DFT results

Task: estimate the HSE06-D3//r2SCAN+rVV10 result for F$_{2}$ on β-Si$_{3}$N$_{4}$(0001) with 6.0 F and 6.0 NH per nm² (coverage 0.67 per nm², reacted: split into F (on N) and F (on Si), 1 F-F bond opened) (remark: not checked against measurements; other products may be lower).
Answer: reactive adsorption energy from the gas (negative if exothermic) -2.01 eV

Q: What does r2SCAN give for Sc-doped Σ7 (21$\bar{3}$0)[0001] symmetric tilt grain boundary of hcp Ru (substituting on the most compressed Ru site, one solute atom per 0.61 nm²) (remark: this method missed its lab check)?
A: The energy of the segregated solute minus that of the solute on a substitutional site in bulk Ru is -0.43 eV.

Task: estimate the r2SCAN result for an O atom (bonded to 1 In and 2 Ga; 2.77 Å from the defect) at an O vacancy holding two H (charge 0; as two H on metals; the missing O was bonded to 2 In and 2 Ga; nearest metals Ga at 2.1 Å, In at 2.1 Å, Ga at 2.2 Å, In at 2.5 Å and Ga at 3.3 Å) in amorphous In-Ga oxide (In:Ga = 3:1) (remark: not checked against measurements; a learned potential made the glass; with the core hole its sign may differ).
Answer: initial-state O 1s core-level binding energy shift relative to the O average in the defect-free film 0.31 eV and defect-induced initial-state shift in the O 1s binding energy of the same atom 0.13 eV

Task: estimate the r2SCAN result for Ru$_{C}$ in Ti$_{2}$CN (space group I4$_{1}$/amd) (an ordered alloy).
Answer: q$_{Bader}$(Ru) -1.21 e, magnetic moment on the Ru atom 0.0 μ_B, defect relaxation volume 12.9 Å^3 and nearest Ru–Ti separation 2.30 Å

Task: estimate the r2SCAN ΔSCF on HSE06 geometries result for an O atom (bonded to 4 Hf at 2.11 to 2.24 Å; 3.3 Å into the amorphous HfO2 from the interface) in a stack of HfO$_{2}$/In-terminated InAs(001) (remark: atoms' shifts narrowly missed their lab check; one small model of the interface).
Answer: O 1s XPS peak shift towards higher binding energy from the average position inside the amorphous HfO$_{2}$ 0.00 eV

Task: estimate the ωB97M-V/SMD//B3LYP-D4 result for the rupture of the Si–N linkage of Si(NHSiH$_{3}$)$_{2}$F–NHSiH$_{3}$ (a molecular model of silicon nitride) on reaction with the F⁻ ion in water (3 further explicit waters, etchant at 1 mol/L, associative path) (remark: this method missed its lab check).
Answer: G$_{rel}$ of the reactant complex (RC) at 25 °C, with the infinitely separated reactants set to zero 23.5 kJ mol⁻¹, free energy of TS1 (Si–O formation with H transfer) relative to the isolated reactants at 25 °C 65.4 kJ mol⁻¹, ΔG of the first intermediate (adduct) vs. separated reactants at 25 °C 40.4 kJ mol⁻¹, Gibbs energy ΔG at 25 °C of transition state 2 (2 hydrogen transfers) referenced to infinitely separated reactants 72.5 kJ mol⁻¹, Gibbs energy ΔG of the 2nd intermediate (addition complex) relative to the infinitely separated reactants at 25 °C 32.5 kJ mol⁻¹ and Gibbs free energy of TS3 (Si-F bond formation) relative to the separated reactants at 25 °C 76.5 kJ mol⁻¹

Task: estimate the DD-r2SCAN result for Co$_{Zr}$ in monoclinic ZrO$_{2}$ (net spin 5 μB at charge 0 and 4 μB at charge -1) (remark: such values missed their lab check).
Answer: effective phonon frequency ħΩ for charge state 0 in the 0/-1 configuration coordinate diagram 32 meV, lattice relaxation energy in charge state -1, starting from the relaxed structure of charge state 0 1.36 eV, Huang–Rhys factor on the q = -1 potential energy surface, starting from the q = 0 structure 35, effective phonon frequency ħΩ for charge state -1 in the 0/-1 configuration coordinate diagram 35 meV and 0 K emission peak width (FWHM) for capture of a CBM electron by the 0 charge state 0.56 eV

Task: estimate the a collision-limit estimate on r2SCAN-D4//PBE0-D3(BJ) with Lindemann falloff result for the gas-phase reaction CH3NHCH2CH2N(CH3)CH3 → CH3NHCH2CH2NCH3 + CH3 (remark: not checked against measurements).
Answer: log10 of the upper limit to the rate constant in s⁻¹ at 300 °C in 100 Pa of N$_{2}$ -5.6

Q: What does HSE06 give for interstitial H in MgO (space group Fm-3m)?
A: The shortest H–O bond length, q = +1 is 0.97 Å and the shortest H–Mg bond length, q = -1 is 1.77 Å.

Task: estimate the PBE0-D3(BJ)//ωB97X-D3(BJ) result for gaseous LaHEt2 (name: diethylhydridolanthanum) (remark: not checked against measurements).
Answer: ionisation energy (vertical) 7.56 eV, adiabatic ionisation energy to the rearranged cation 6.84 eV, vertical EA 0.24 eV, adiabatic electron affinity (AEA) 0.43 eV and negative-ion vertical detachment energy 0.65 eV

Task: estimate the B2GP-PLYP-D3(BJ)//ωB97X-D3(BJ) result for gaseous CoCl2⁺ (quintet, cation of: cobalt dichloride) (remark: the triplet is spin-contaminated, so the true gap may differ much).
Answer: relative electronic energy of the triplet (quintet = 0) 0.76 eV

Q: What does rev-vdW-DF2 give for Si2H6 adsorbed on bare Mo(110) (coverage 0.89 per nm², intact) (remark: partly dissociated, with a bond stretched by over 18%; at best metastable, as a reacted form is lower in r2SCAN+rVV10)?
A: The shortest Si_ads–Mo_surf bond distance is 2.49 Å.

Q: What does r2SCAN give for an O atom (bonded to 1 In, 1 Ga and 2 Zn at 1.95 to 2.16 Å) in amorphous InGaZnO_x (In/Ga/Zn molar ratio 1/1/2) (defect-free, quenched sample 4) (remark: such values missed their lab check; a learned potential made the glass)?
A: The oxygen-17 quadrupolar coupling C_Q is -2.15 MHz and the EFG asymmetry parameter η is 0.62.

Q: What does PBEsol give for a single Al atom adsorbed on Ti(0001) (remark: the same calculation in r2SCAN+rVV10 missed its lab check on barriers; the program warned about an electronic state)?
A: The E$_{a}$ for hopping along the fast-diffusion direction is 0.054 eV.

Q: What does HSE06 on r2SCAN geometries give for a Ga atom (neighbours O at 1.81, 1.84, 1.85 and 1.88 Å; nearest metal Ga at 3.04 Å; 4.34 Å from the defect) at an O vacancy (charge +1; the missing O was bonded to 2 Ga and 1 Zn; nearest metals Ga at 1.7 Å, Ga at 1.8 Å, Zn at 3.3 Å, Ga at 3.9 Å and In at 3.9 Å) in amorphous InGaZnO4 of low density (5.24 g/cm³) (remark: not checked against measurements; a learned potential made the glass; this method's Ga and In couplings were 30 to 70% too small in two measured radicals; the isotropic part lacks core polarization; this form is never the stable one in HSE06)?
A: The ⁶⁹Ga Fermi-contact hyperfine constant is 86.0 MHz, the ⁶⁹Ga principal hyperfine coupling (smallest in magnitude) is 83.0 MHz, the ⁶⁹Ga hyperfine coupling A$_{yy}$ (intermediate-magnitude principal value) is 83.0 MHz and the largest-magnitude principal value of the ⁶⁹Ga hyperfine tensor is 92.0 MHz.

Q: What does LAK on r2SCAN geometries give for an H atom (of a hydroxyl; nearest O at 0.983 and 1.83 Å; its O has In at 2.08 Å (which has 5 O), In at 2.21 Å (6 O)) at interstitial H (charge -1; as a hydroxyl; nearest metals In at 2.5 Å, In at 2.8 Å, In at 2.8 Å, Ga at 2.8 Å and Zn at 2.9 Å) in amorphous In-Ga-Zn oxide (In:Ga:Zn = 10:1:1) (remark: such values missed their lab check, which had only other elements; a learned potential made the glass; it may ionize in a larger cell; metals trap two of the electrons, and in HSE06 such forms are almost never as stable as charge +1; includes a lasting rearrangement of the glass)?
A: The ²H quadrupole coupling constant C_Q is 0.236 MHz and the EFG asymmetry parameter η is 0.07.

Q: What does transition-state theory with Eckart tunneling on ωB97M-V//ωB97X-D3(BJ) give for the homogeneous gas reaction in which RhCl(CO)$_{2}$ oxidatively adds NH$_{3}$ to afford RhH(NH$_{2}$)Cl(CO)$_{2}$ (remark: this method missed its lab check on rates; may be far slower at low pressure; the pair may be trapped as a complex)?
A: The log10(k$_{∞}$/k$_{coll}$) at 100 °C is -12.9, the log10(k$_{∞}$/k$_{coll}$) at 200 °C is -11.2, the log10(k$_{∞}$/k$_{coll}$) at 300 °C is -10.0 and the log10(k$_{∞}$/k$_{coll}$) at 400 °C is -9.1.

Q: What does DD-PBE0 give for self-trapped holes (peroxide, charge state +2) in amorphous In-Zn-O (In:Zn = 1:1) (on atoms within a few Å of an O site at the top of the valence band, originally bonded to Zn at 2.00 Å, In at 2.09 Å, Zn at 2.09 Å, In at 2.17 Å) (remark: a learned potential made the glass; not checked against measurements, and a related check on crystals missed; one site in one model)?
A: The E$_{c}$ − ε(0/2+) is 1.20 eV and the ε(0/2+) − E$_{v}$ is 1.35 eV.

Q: What does ωB97M-V//PBE0-D3(BJ) give for the gas-phase reaction InBr3(NH3) → InBr3 + NH3 (remark: this method missed its lab check)?
A: The bond dissociation enthalpy (BDE) at 298 K is 112.4 kJ mol⁻¹, the ΔG$_{rxn}$ at 298 K and 1 bar is 73 kJ mol⁻¹, the ΔG$_{rxn}$ at 500 K and 1 bar is 44 kJ mol⁻¹ and the ΔG$_{rxn}$ at 700 K and 1 bar is 16 kJ mol⁻¹.

Q: What does r2SCAN+rVV10//rev-vdW-DF2 give for the reaction Mo(PF3)5* → Mo(PF3)4* + PF3* on Si-terminated Mo3Si(110) (remark: the same calculation in rev-vdW-DF2 missed its lab check; a ligand is bound by another atom than usual; the top lies below the separated reactants or products)?
A: The forward activation barrier from the adsorbed reactant is -0.01 eV.

Task: estimate the r2SCAN+rVV10 result for N$_{2}$H$_{4}$ adsorbate on θ-TaN(0001) with 100% NH occupancy of the next N layer sites (coverage 1.12 per nm², intact) (remark: not checked against measurements; an idealized termination).
Answer: adsorption energy E$_{ads}$ (negative = exothermic) -0.36 eV

Q: What does r2SCAN+rVV10 give for wurtzite AlN with Zn on 6.25% of the cation sites and W on 2.08% of the cation sites (stress-free, one quasi-random Al44Zn3WN48 cell)?
A: The effective coordination number of N is 3.9 and the mean bond length at N sites is 1.894 Å.

Q: What does PBEsol on HSE06 geometries give for Al$_{Si}$-V$_{N}$ in Si$_{2}$N$_{2}$O (space group Cmc2$_{1}$) (charge -1, spin 1/2, about C1 symmetry, nucleus: Si with 1 O at 1.65 Å and 2 N at 1.74 to 1.77 Å, 2.99 Å from the atom with the most spin) (remark: the isotropic part lacks core polarization)?
A: The A$_{iso}$(²⁹Si) is -606 MHz and the axial component b of the ²⁹Si hyperfine tensor (A∥ = a + 2b) is -29.1 MHz.

Task: estimate the HSE06 ΔSCF on r2SCAN geometries result for the nearest metal to an H on metal at interstitial H (charge -1) in amorphous In-Ga-Zn oxide (In:Ga:Zn = 1:3:2) (remark: not checked against measurements; a learned potential made the glass; without the cell's charged background, about 0.2 eV higher per unit of positive charge; some sites aren't minima in HSE06; some sites include a lasting rearrangement of the glass; most sites probably have a lower form).
Answer: average Zn 2p chemical shift at 10 zinc sites from the mean zinc binding energy in the defect-free film -0.10 eV, Zn 2p BE shift vs. the defect-free film's Zn mean (lowest of 10 Zn sites) -0.43 eV and maximum ΔE$_{B}$(Zn 2p) over 10 Zn-occupied sites, referenced to the mean for Zn in the defect-free film 0.29 eV

Task: estimate the r2SCAN+rVV10 result for wurtzite AlN with Ga on 8.33% of the cation sites and Lu on 8.33% of the cation sites (stress-free, one quasi-random Al40Ga4Lu4N48 cell, single domain) (remark: not checked against measurements).
Answer: e33 1.55 C/m2, e31 -0.59 C/m2, e15 -0.33 C/m2 and effective thin-film piezoelectric coefficient e$_{31}$,f -1.11 C/m2

Q: What does r2SCAN give for Sr on Al's site in alpha-Al2O3 (space group R-3c)?
A: The shortest Sr–O bond length, q = 0 is 2.14 Å, the Sr off-site displacement, q = 0 is 0.51 Å, the shortest Sr–O bond length, q = -1 is 2.14 Å and the Sr off-site displacement, q = -1 is 0.49 Å.

Task: estimate the r2SCAN result for B-doped Ge (Fd-3m, 2.0×10²⁰ cm⁻³, 0.463 at.% substitutional B) (periodic array of neutral dopants, at the undoped r2SCAN lattice, no spin-orbit coupling, conduction band edge taken at L) (remark: the same calculation in HSE06 missed its lab check; the band edge that is followed isn't the host's outermost in this method).
Answer: computed doping-induced band gap change between the host-like band edges -0.009 eV

Q: What does a collision-limit estimate on ωB97M-V//PBE0-D3(BJ) give for the gas-phase reaction [ZnMe(OMe)]2 → 2 ZnMe(OMe) (remark: not checked against measurements)?
A: The log10 of an upper bound on the high-pressure rate constant in s⁻¹ at 200 °C is 0.8, the log10 of an upper bound on the high-pressure rate constant in s⁻¹ at 300 °C is 3.8 and the log10 of an upper bound on the high-pressure rate constant in s⁻¹ at 400 °C is 6.0.

Task: estimate the r2SCAN-D4//ωB97X-D3(BJ) result for the gas-phase dissociative electron attachment e⁻ + 1-C6H12 → CH3CH2CH2CHCHCH2 + H⁻ (parent molecule: 1-hexene) (remark: not checked against measurements).
Answer: thermochemical reaction threshold ΔE(0 K) 2.58 eV

Task: estimate the ωB97X-D3(BJ) result for gaseous AlFBr⁺ (singlet, cation of: bromofluoroaluminium).
Answer: distance between the aluminum and fluorine atoms 1.598 Å, distance between the aluminum and bromine atoms 2.131 Å and Br-Al-F bond angle 180 deg

Q: What does r2SCAN on HSE06 geometries give for Mg on Ga's site in beta-Ga2O3 (space group C2/m) (charge 0, spin 1/2, on the Ga site with 6 O at a mean 2.00 Å, about C1 symmetry, nucleus: O with 2 Ga at 1.92 to 2.09 Å and 1 Mg at 2.15 Å, with the most spin) (remark: in a test radical the isotropic part was over 25% off the all-electron value)?
A: The ¹⁷O hyperfine coupling (A$_{xx}$ + A$_{yy}$ + A$_{zz}$)/3 is -88.6 MHz and the ¹⁷O axial hyperfine parameter b with A∥ = a + 2b is -108 MHz.

Q: What does PBE0-D3(BJ)/SMD//B3LYP-D4 give for the SiF$_{3}$-OB(OH)$_{2}$ + F⁻ reaction in water (Si-O cleavage, borosilicate glass cluster model) (3 further explicit waters, etchant at 1 mol/L, associative path) (remark: this method missed its lab check)?
A: The G$_{rel}$ of the reactant complex (RC) at 25 °C, with the infinitely separated reactants set to zero is 9.7 kJ mol⁻¹, the ΔG of the first intermediate (adduct) vs. separated reactants at 25 °C is -33.7 kJ mol⁻¹, the Gibbs free energy change ΔG on going from the separated reactants to the second TS (Si–O bond formation) at 25 °C is -10.4 kJ mol⁻¹, the Gibbs energy ΔG of the 2nd intermediate (addition complex) relative to the infinitely separated reactants at 25 °C is -25.6 kJ mol⁻¹, the free energy of the third transition state (3 hydrogen transfers) relative to the isolated reactants at 25 °C is 1.6 kJ mol⁻¹ and the relative Gibbs energy of intermediate 3 (adduct, 25 °C, separated reactants = 0) is -14.7 kJ mol⁻¹.